First-principles data

Cr5B4 in P4_2/mmc, tetragonal | DFT (r2SCAN) | calculated band gap: 0.00 eV
Sr12Ga8Al6O32Te in I-4, tetragonal | hybrid DFT (HSE06) | calculated band gap: 2.35 eV
AgIn5Te4Se4 in P-42m, tetragonal | r2SCAN+rVV10 | calculated band gap: 0.32 eV
CsLa3SnTe3 in P2/m, monoclinic | hybrid DFT (HSE06) | calculated band gap: 0.00 eV